Simulation summary

crystal	space group	method	remark	result
Bi2CrO6	P42/mnm, tetragonal	r2SCAN	-	absolute value of eQV_zz/h at the chromium nucleus 7.17 MHz; highest pure quadrupole resonance frequency of chromium 3.59 MHz
FePd2Ag	R3m, rhombohedral	r2SCAN	-	iron 3d density of states at the Fermi energy per eV per iron atom 0.88; palladium 4d density of states at the Fermi energy per eV per palladium atom 0.34; silver 4d density of states at the Fermi energy per eV per silver atom 0.040
Cs3Re2OF10	I4/mmm, tetragonal	r2SCAN	-	5p orbital population per Cs atom (occupied states) 6.0; normalized first moment of the occupied Cs 5p projected density of states about the VBM -7.66 eV; 5d orbital population per Re atom (occupied states) 4.3; normalized first moment of the occupied Re 5d projected density of states about the VBM -4.23 eV; 2p orbital population per O atom (occupied states) 4.7; normalized first moment of the occupied O 2p projected density of states about the VBM -5.89 eV
In3SbS6	P21/m, monoclinic	r2SCAN + spin-orbit coupling	-	band gap Eg including spin-orbit coupling (r2SCAN) 1.84 eV
LaIr2Al10	Cmcm	r2SCAN	-	ρλ along the worst axis 37.1 ×10⁻¹⁶ Ω m²
La2PtIn3	P63/mmc, hexagonal	r2SCAN	-	electric field gradient Vzz at La 16.1 ×10²¹ V/m²; EFG asymmetry parameter η at the La site 0.00; absolute value of eQV_zz/h at the lanthanum nucleus 80.0 MHz; highest pure quadrupole resonance frequency of lanthanum 17.1 MHz; electric field gradient Vzz at In 9.62 ×10²¹ V/m²; EFG asymmetry parameter η at the In site 0.81
Nb3Ru3Pd2	Pmmm, orthorhombic	r2SCAN	metallic, and in good metals electrons carry most of the heat	bulk/shear modulus ratio 2.33; vl 5.91 km/s; transverse speed of sound 3.09 km/s; average speed of sound 3.45 km/s; Debye characteristic temperature 414 K; glass limit of κ_lat 1.1 W/m-K
K3IrO4	I4/mmm, tetragonal	r2SCAN	-	valence-band hole effective mass within the ab plane 12 m_0; hole effective mass along c 4.4 m_0
Fr2LiYbCl6	Fm-3m, cubic	r2SCAN+rVV10	-	5d orbital population per Yb atom (occupied states) 1.9; 4f orbital population per Yb atom (occupied states) 13.1; normalized first moment of the occupied Yb 4f projected density of states about the VBM -1.52 eV; 3p orbital population per Cl atom (occupied states) 5.6; normalized first moment of the occupied Cl 3p projected density of states about the VBM -1.14 eV
IrPtCuGa	F-43m, cubic	r2SCAN	-	iridium 5d density of states at the Fermi energy per eV per iridium atom 0.61; platinum 5d density of states at the Fermi energy per eV per platinum atom 0.29; copper 3d density of states at the Fermi energy per eV per copper atom 0.17; gallium 4s density of states at the Fermi energy per eV per gallium atom 0.017; gallium 4p density of states at the Fermi energy per eV per gallium atom 0.10
CsTlSiTe2S	C2/m, monoclinic	r2SCAN+rVV10 shifted to the HSE06 gap	-	computed excess of the optical onset over the energy gap 0.20 eV; optical absorption edge at 10 μm⁻¹ (direct transitions only) 2.93 eV; direct-transition absorption coefficient α(589 nm) 0.00 per μm; η_max of an ideal 0.5 μm thick solar cell (direct transitions only) 10.8 %
GaCrTiO6	P42nm, tetragonal	r2SCAN+U	-	volume per atom 10 A^3/atom
Y4Mg7Ge6	C2/m, monoclinic	r2SCAN	-	computed E_gap 0.0 eV
Fe2VSe3	P21/m	r2SCAN+rVV10 shifted to the HSE06 gap	-	refractive index along the c axis at 589 nm 3.15; refractive index nb at 589 nm 3.86; RI (589 nm, ⊥ bc plane) 3.37
Sc5Sn2As	I4/mcm, tetragonal	r2SCAN	-	mean Bader atomic volume of scandium 14.5 Å3; mean Bader atomic volume of tin 34.3 Å3; mean Bader atomic volume of arsenic 35.0 Å3
HgIn4Te3	Pmn21, orthorhombic	r2SCAN+rVV10	-	density of states at the Fermi energy including spin-orbit interaction 0.00 per eV per atom